Calculated properties

When orthorhombic rubidium chromium oxide (Rb2CrO4) [#62] is calculated with r2SCAN+rVV10, the mean refractive index change per unit pressure is 17.43 10⁻³ per GPa, the maximum stress-optic coefficient is 5.9 per TPa, the max. AOFM for longitudinal acoustic waves is 8.97 10⁻¹⁵ s³/kg and the Brillouin figure (n⁷p²/ρv)_max is 156 10⁻⁹ m² s/kg.
When layered Li2MnO3 is calculated with r2SCAN+U (remark: the magnetic order is undecided), the total magnetic moment per atom is 0.00 μB per atom.
We ran r2SCAN+rVV10 on tetragonal rubidium magnesium antimonide (RbMgSb) [#129] and found that its E_form is -0.73 eV/atom.
When DyBO3 [P212121] is calculated with r²SCAN, the mass density is 6.30 g/cm^3 and the decomposition energy (negative if stable) is 41 meV atom⁻¹. When DyBO3 (χ-DyBO3 (triclinic), P-1) is measured, the density is 7.113 g/cm³ (polymorph made under high pressure).